crystal, space group, functional, result
Ni15OsIr2Zn2(0001), R-3m, r2SCAN meta-GGA, vacuum work function 5.2 eV
Cr2(TeO3)3, P-3c1, r2SCAN meta-GGA, shear modulus 17 GPa; E 41 GPa